First-principles data

[r2SCAN on HSE06 geometries] wurtzite AlN (space group P63mc), Ru on Al's site, charge 0, spin 1/2, about C1 symmetry, nucleus: Al with 4 N at 1.84 to 1.89 Å, 3.21 Å from the atom with the most spin: ²⁷Al quadrupolar coupling constant = -2.38 MHz, Voronoi spin population of the atom = 0.016 electrons
[HSE06] sapphire (Al2O3), (Ga_Al + La_Al) complex, charge +1, spin 1/2, about C1 symmetry, nucleus: Al with 6 O at 1.83 to 1.95 Å, 1.92 Å from the atom with the most spin: ²⁷Al quadrupolar coupling constant = 3.21 MHz, quadrupolar asymmetry parameter η_Q = 0.81, Voronoi spin population of the atom = 0.001 electrons, s contribution to the site's PAW-sphere spin magnetisation = -0.001 electrons, d contribution to the site's PAW-sphere spin magnetisation = 0.002 electrons